{"compound": "cubic CuGa5O8", "space_group": "F-43m", "method": "DFT (r2SCAN)", "formation energy [eV per atom]": -1.84}
{"compound": "triclinic InSe3Sn", "space_group": "P-1", "method": "r2SCAN+rVV10", "formation energy [eV per atom]": -0.50}